Simulation summary

Crystal  Symmetry  Case  Method  Remark  Result
Cd₂Zn₂S₃Se  #6  in the Mg₂Zn₂S₃Se lattice  r2SCAN  without LO-TO splitting  top optical phonon 337 cm-1
Ti₂PdN  #166  -  PBEsol+DMFT  -  largest lasting moment of a d shell in the paramagnet 0.083 μB; largest instantaneous moment of a d shell 1.542 μB; mass enhancement of the quasiparticles 1.156
YTeBr  #59  -1% (001) biaxial strain  rVV10  -  calculated band gap 1.15 eV
WHfSi₂  #11  -  optB88-vdW  -  calculated band gap 0.00 eV
Ga3Al2PAs4  R3m  -  AM05  doubtful: it includes the strain energy of another functional's geometry  energy of formation -0.37 eV/atom
LiBiF6  P312  -  MVS  -  mean electron mass 1.10 m_e
Sc₃ZnC  #176  in the Sc₃ZnO lattice  WC  -  calculated band gap 0.00 eV
YZnSn2  P4/nmm  -  SevenNet-0 (machine-learned potential)  -  volume 23.8 Å³/atom